Simulation summary

compound  space group  functional  result
CaCu5-type LaCu5  -  r2SCAN meta-GGA  current spin polarisation (positive for majority spin) 0.00 %; minimum plasma energy ħω_p over all directions 4.15 eV; plasma frequency maximized over polarization directions 6.58 eV; ρλ product 10.2 10⁻¹⁶ Ω m²; best-axis ρλ product 6.7 10⁻¹⁶ Ω m²; ρλ figure of merit along the least favorable axis 13.9 10⁻¹⁶ Ω m²
Mn-Co-Al compound Mn3Co4Al  I4/mmm  r2SCAN meta-GGA  current spin polarisation (positive for majority spin) 98 %; minimum plasma energy ħω_p over all directions 2.13 eV; plasma frequency maximized over polarization directions 2.44 eV; ρλ product 23.7 10⁻¹⁶ Ω m²; best-axis ρλ product 21.2 10⁻¹⁶ Ω m²; ρλ figure of merit along the least favorable axis 30.7 10⁻¹⁶ Ω m²
Ir3Cu  R-3m  r2SCAN meta-GGA  current spin polarisation (positive for majority spin) 0.00 %; minimum plasma energy ħω_p over all directions 6.14 eV; plasma frequency maximized over polarization directions 8.25 eV; ρλ product 5.9 10⁻¹⁶ Ω m²; best-axis ρλ product 5.1 10⁻¹⁶ Ω m²; ρλ figure of merit along the least favorable axis 9.0 10⁻¹⁶ Ω m²
Tc-Cu-Al compound TcCuAl2  P4/mmm  r2SCAN meta-GGA  current spin polarisation (positive for majority spin) 0.00 %; minimum plasma energy ħω_p over all directions 5.02 eV; plasma frequency maximized over polarization directions 5.08 eV; ρλ product 13.4 10⁻¹⁶ Ω m²; best-axis ρλ product 12.9 10⁻¹⁶ Ω m²; ρλ figure of merit along the least favorable axis 14.7 10⁻¹⁶ Ω m²
W5Si3 (pentatungsten trisilicide)  I4/mcm  r2SCAN meta-GGA  current spin polarisation (positive for majority spin) 0.00 %; minimum plasma energy ħω_p over all directions 3.43 eV; plasma frequency maximized over polarization directions 3.73 eV; ρλ product 15.9 10⁻¹⁶ Ω m²; best-axis ρλ product 15.2 10⁻¹⁶ Ω m²; ρλ figure of merit along the least favorable axis 17.7 10⁻¹⁶ Ω m²
Sr-Ni-Rh compound Sr2NiRh2  Cmce  r2SCAN meta-GGA  current spin polarisation (positive for majority spin) 0.00 %; minimum plasma energy ħω_p over all directions 0.36 eV; plasma frequency maximized over polarization directions 4.60 eV; ρλ product 23.6 10⁻¹⁶ Ω m²; best-axis ρλ product 13.4 10⁻¹⁶ Ω m²; rms Fermi velocity 4.20 10⁵ m/s
Mn-Fe-Al compound Mn2Fe3Al4  P-3m1  r2SCAN meta-GGA  current spin polarisation (positive for majority spin) 79 %; minimum plasma energy ħω_p over all directions 5.14 eV; plasma frequency maximized over polarization directions 5.19 eV; ρλ product 12.2 10⁻¹⁶ Ω m²; best-axis ρλ product 11.4 10⁻¹⁶ Ω m²; ρλ figure of merit along the least favorable axis 12.6 10⁻¹⁶ Ω m²
calcium rhodium silicide (Ca2Rh3Si)  R-3m  r2SCAN meta-GGA  current spin polarisation (positive for majority spin) 0.00 %; minimum plasma energy ħω_p over all directions 3.82 eV; plasma frequency maximized over polarization directions 5.22 eV; ρλ product 15.0 10⁻¹⁶ Ω m²; best-axis ρλ product 10.9 10⁻¹⁶ Ω m²; ρλ figure of merit along the least favorable axis 18.4 10⁻¹⁶ Ω m²
Ru-Cu-Be compound RuCuBe2  P4/mmm  r2SCAN meta-GGA  current spin polarisation (positive for majority spin) 0.00 %; minimum plasma energy ħω_p over all directions 4.84 eV; plasma frequency maximized over polarization directions 6.35 eV; ρλ product 9.8 10⁻¹⁶ Ω m²; best-axis ρλ product 8.3 10⁻¹⁶ Ω m²; ρλ figure of merit along the least favorable axis 14.9 10⁻¹⁶ Ω m²
CrB-type ThIr  -  r2SCAN meta-GGA  current spin polarisation (positive for majority spin) 0.00 %; minimum plasma energy ħω_p over all directions 4.86 eV; plasma frequency maximized over polarization directions 6.12 eV; ρλ product 11.5 10⁻¹⁶ Ω m²; best-axis ρλ product 9.5 10⁻¹⁶ Ω m²; ρλ figure of merit along the least favorable axis 14.8 10⁻¹⁶ Ω m²
Y-Cu-Al compound YCu4Al8  I4/mmm  r2SCAN meta-GGA  current spin polarisation (positive for majority spin) 0.00 %; minimum plasma energy ħω_p over all directions 4.38 eV; plasma frequency maximized over polarization directions 4.47 eV; ρλ product 17.7 10⁻¹⁶ Ω m²; best-axis ρλ product 17.0 10⁻¹⁶ Ω m²; ρλ figure of merit along the least favorable axis 18.1 10⁻¹⁶ Ω m²
Np-Al compound NpAl3  Pm-3m  r2SCAN meta-GGA  current spin polarisation (positive for majority spin) 0.00 %; minimum plasma energy ħω_p over all directions 3.63 eV; plasma frequency maximized over polarization directions 3.63 eV; ρλ product 17.7 10⁻¹⁶ Ω m²; best-axis ρλ product 17.7 10⁻¹⁶ Ω m²; ρλ figure of merit along the least favorable axis 17.7 10⁻¹⁶ Ω m²